Computed values

compound & functional & remark & result \\
\hline
P4/mmm MnGa(001) on F-43m AlAs(110) & r2SCAN+rVV10 & - & smallest cross-interface atomic separation 2.42 Å \\
MgS0.6875Se0.3125/Ge on Ge(110) & HSE06 + spin-orbit coupling & - & VBO (first layer relative to the second layer) -2.833 eV; theoretical band gap E$_{g}$ of the first layer 3.992 eV; theoretical band gap E$_{g}$ of the second layer 0.716 eV \\
I4/mmm WSi2(001) on Pnma Ca2Si(001) & r2SCAN+rVV10 & this method failed a lab check: work of separation & work of separation W$_{sep}$ 1.98 J/m^2 \\
RuAl(110) on BaO-ended BaZrO3(001) (cubic perovskite structure) & r2SCAN+rVV10 & this method failed a lab check: a work of adhesion's change between two substrates & work of separation W$_{sep}$ 0.99 J/m^2; adhesion work (no more than twice the surface energy of the metal) 0.99 J/m^2; Young's contact angle 129 deg \\